Calculated properties

With DFT (PBEsol), we obtain for Ba2Ca2SbBiS (space group I4mm) a lowest zone-center optical phonon frequency (negative if imaginary) of 45.24 cm-1.

Calculations on the Ca4AuZn (101) surface (space group P4/mmm) (10.5 Å thick film) with MACE-MPA-0 (machine-learned potential) yield an E_surf of 0.62 J/m2.

Calculations on neutral antisite Ni on the Mo sublattice in MoNi2Si2 (space group P4/mbm) (30-atom simulation cell) with DFT (PBEsol) yield a density of states N(E) averaged over approximately E_F ± 0.4 eV of 0.329 states/eV per atom.

Calculations on the KMnF4 (010) surface (space group P2_1/c) (3.8 Å thick film) with DFT (PBEsol) yield a CBM depth below vacuum of 4.88 eV.

With DFT (LDA), we obtain for a (110)-cut slab of TiAg2Al (approximately 8 Å thick, with W on the outermost Ti sites) (remark: doubtful) a density of states N(E) averaged over approximately E_F ± 0.2 eV of 0.820 states/eV per atom.

With optB86b-vdW, we obtain for Cs substituting for Ba in cubic perovskite BaNbO3 (space group Pm-3m) (1 in 8) a density of states N(E) averaged over approximately E_F ± 0.4 eV of 0.270 states/eV per atom.

With hybrid DFT (HSE06), we obtain for a (100) film of MgAgCu2 (about 10 Å thick ({110} on the underlying tetragonal axes), with Au for the outermost Ag) a density of states N(E) averaged over approximately E_F ± 0.2 eV of 0.312 states/eV per atom.

With DFT (r2SCAN), we obtain for Ir-site Pt (6-fold site) in La3Ir7Pd2 (space group C2/m) (site fraction 1/21) an a of 9.290 Å, a lattice parameter b of 5.366 Å, a c lattice constant of 9.449 Å, an average bond length at the dopant site (6 nearest neighbors) of 2.748 Å and a volume change per atom of 0.143 %.